crystal & space group & functional & magnetic moment per atom [Bohr magnetons per atom] \\
\hline
Al31Bi16RhSb16 & C2 & r2SCAN+rVV10 & 0.00 \\
CaO2V & R-3m & r2SCAN+U & 0.00 \\